Computed values

| compound | space group | system | functional | result |
|---|---|---|---|---|
| Bi1 La1 O6 Zn2 | R-3 | shear strain of +3.6% between the [11-20] and [1-100] directions | DFT-PBEsol | strain energy 3.238 meV/atom; tangential stress 2.030 GPa |
| laitakarite (Bi4Se3) | R-3m | +2% biaxial strain in the (10-10) plane, other dimensions held | r²SCAN+D3(BJ) | strain energy 5.984 meV/atom; mean in-plane stress (negative in compression) 1.463 GPa |
| Al2 Ga2 N1 P3 | Cm | (100) in-plane biaxial strain of +1% | PET-OMat-S (machine-learned potential) | strain energy 2.281 meV/atom; mean in-plane stress (negative in compression) 2.035 GPa |
| rock-salt niobium(IV) carbide | - | shear strain of +1.12% between the [110] and [001] directions | DFT-PBEsol | strain energy 0.694 meV/atom; tangential stress 1.916 GPa |